DFT results

- La3SbO3 (space group #2), Si-on-Sb substitution, on 1 of 4 sublattice sites: LDA (remark: doubtful: it includes the strain energy of another functional's geometry) substitution energy 1.8 eV